Simulation summary

At the rSCAN level, TiMoSe3Te (P3m1, trigonal) shows a density of states within about 0.2 eV of the Fermi level of 0.280 states/eV per atom.